DFT results

Compound, Case, Method, Remark, "V_built-in (top-electrode minus bottom-electrode electron barrier, zero electric displacement) [V]"
a shorted capacitor of wurtzite Al0.67Sc0.33N (0001) between Ti-ended TiN(111) electrodes, "8 cation planes thick, ordered alloy with zigzag chains of the rarer cation, rock-salt TiN strained to fit the film, abrupt single-domain model, with 1 N removed and 1 O added for each outermost cation at its top interface", TASK on r²SCAN+rVV10 geometries, "not checked against measurements; the electrode is strained by up to 5.6%; a band edge is near the Fermi level in r2SCAN+rVV10, so carriers may spill into the film; such voltages were far off in lab checks, mostly with the wrong sign", -0.58
short-circuited Mo(110)/wurtzite Al₀.₆₇Sc₀.₃₃N(0001)/Mo(110) capacitor, "8 cation planes thick, ordered alloy with zigzag chains of the rarer cation, bcc Mo strained to fit the film, single domain, with Ga in place of all the outermost cations at its top interface", LDA on r²SCAN+rVV10 geometries, "not checked against measurements; an interface reacted; such voltages were far off in lab checks, mostly with the wrong sign", 0.11
short-circuited TiN(111)/Pca2_1-ZrO₂(001)/TiN(111) heterostructure with each electrode terminated by its Ti plane, "8 cation planes thick, rock-salt TiN strained to fit the film, abrupt single-domain model, polarization counted from cubic fluorite, with 1/2 O added for each outermost cation at its top interface", RPBE on r²SCAN+rVV10 geometries, "not checked against measurements; a band edge is near the Fermi level in r2SCAN+rVV10, so carriers may spill into the film; electrons in the film probably pin an interface's barrier; such voltages were far off in lab checks, mostly with the wrong sign", -0.11
ferroelectric o-phase (Pca21) ZrO₂ (111) layer between two grounded Ru (0001) contacts, "6 cation planes thick, hcp Ru strained to fit the film, abrupt single-domain model, polarization counted from cubic fluorite, with 1 O removed for each outermost cation at its top interface", r²SCAN+rVV10, "not checked against measurements; such voltages were far off in lab checks, mostly with the wrong sign", -0.35